1. monoclinic K3Sb2 (C2/c, #15): PET-OMAD-S (machine-learned potential) shear modulus (VRH average) 7.12 GPa, modulus of elasticity (Hill average) 18.50 GPa, ν (Hill average) 0.300, speed of sound (longitudinal, polycrystalline) 2.793 km/s, polycrystalline transverse sound velocity 1.494 km/s, Debye temperature ΘD from the average sound velocity 148.3 K
2. hexagonal BaNiO3 (P63mc, #186), substitutional Pb impurity at the Ni site, site fraction 1/6: PBEsol cell parameter a 5.637 Å, c 4.987 Å, mean dopant-site bond length (CN = 6) 2.177 Å, change in cell volume per atom 5.944 %
3. orthorhombic YGeBi (001) surface (Cmcm, #63), slab thickness = 8.3 Å: HISS electronic density of states near the Fermi level (within about 0.2 eV) 0.297 states/eV per atom
4. triclinic CuPbAsO4 (001) surface (P-1, #2), slab thickness = 15.0 Å: HSE06 calculated band gap Eg 2.85 eV
5. SrCaMg4Ag8 (P4/mmm): r2SCAN calculated band gap Eg 0.00 eV
6. tetragonal CdHg3Se4 (I-42m, #121): HSE06 formation energy -0.42 eV per atom
7. tetragonal K2TlVSe4 (001) surface (I-42m, #121), slab thickness = 19.1 Å: AM05 IP 5.09 eV
8. tetragonal RhPdZnAl (P4mm, #99): PBEsol Debye temperature ΘD from the average sound velocity 377.0 K
9. Pb5S3Te2 (R-3m): MACE-MPA-0 (machine-learned potential) bulk modulus K 43 GPa
10. tetragonal K2NaNbO4 (100) surface (I-4, #82), slab thickness = 14.3 Å: BEEF-vdW IP 5.77 eV
11. HfTiNi2Cu2In2 (P-4m2), Sn substituting for In (site 1 of 2), 1 in 8: LDA (remark: doubtful: it includes the strain energy of another functional's geometry) substitution energy E_sub -0.29 eV
12. trigonal Ni2AuSe3 (P-3m1, #164), substitutional Pd impurity at the Ni site (6-fold site), site fraction 1/12: r2SCAN+rVV10 substitution energy E_sub -0.05 eV
13. triclinic HfTa2Pt2S10 (P-1, #2), neutral native Hf interstitial, supercell size: 30 atoms: rVV10 electronic density of states near the Fermi level (within about 0.4 eV) 0.321 states/eV per atom
14. RhAg8 (I4/mmm): PBEsol electronic density of states near the Fermi level (within about 0.4 eV) 0.472 states/eV per atom
15. trigonal TiV2MoN4 (P3m1, #156), substitutional W impurity at the Mo site, site fraction 1/4: PET-MAD-S 1.6 (machine-learned potential) substitution energy E_sub 0.18 eV
16. monoclinic Bi2Ge2O7 (C2/m, #12): r2SCAN+D3(BJ) mean atomic volume 14.5 Å³ per atom